Calculated properties

At the DD-r²SCAN level, Ir_Ga in zincblende gallium monophosphide in F-43m, #216 (spin magnetic moments of 3 and 2 μB in charge states -1 and -2, respectively) (remark: the spin is unsure; such values missed their lab check) shows an emission bandwidth at 0 K for electron capture by a center of charge -1 of 0.14 eV and a PL FWHM (0 K, hole capture, initial charge -2) of 0.15 eV. According to r2SCAN, an O atom (bonded to 3 In and 1 Zn; 3.86 Å from the defect) at interstitial H (charge +1; as a hydroxyl; nearest metals Zn at 2.3 Å, In at 2.6 Å, In at 2.7 Å, In at 2.7 Å and In at 2.8 Å) in amorphous In-Zn oxide (In:Zn = 2:1) (remark: not checked against measurements; a learned potential made the glass; the structure isn't a minimum in HSE06; without the cell's charged background, about 0.2 eV higher per unit of positive charge; with the core hole its sign may differ) has an O 1s binding energy shift without final-state effects, relative to the O average in the defect-free film of 0.37 eV and an O 1s binding energy shift in the initial-state approximation, relative to the same atom without the defect of 0.02 eV. According to RPBE on rescaled r²SCAN geometries, an isolated 0.76 nm thick (111) slab of CoSi (cobalt monosilicide) in P2_13, #198 (Cl-covered top face (3 atoms per nm², ordered), Co termination cut 0.71 Å above the next Si layer, opposite face unlike it, 12 atomic planes) (remark: this method missed its lab check on elements' work functions) has an electron work function W, mean of the top and bottom sides of 4.97 eV. According to r2SCAN, a Cl_C-O_i pair in 4H-carborundum (4H polytype, charge +1, Cs symmetry, local vibrational mode: the only one, an asymmetric Si-O-Si stretch) (remark: the structure may be metastable in r2SCAN; may depend on the cell's size and k-points) has a KE(defect O)/KE(mode) of 0.70, a greater of the fractional contributions to the mode kinetic energy from the 2 Si neighbours 1.64 Å away from the O of the defect of 0.07, a kinetic energy fraction of the mode localized on the smaller contributor of the 2 Si neighbors at 1.64 Å from the defect O of 0.07 and a tilt of the defect O atom's oscillation direction away from the c-axis of 90 deg.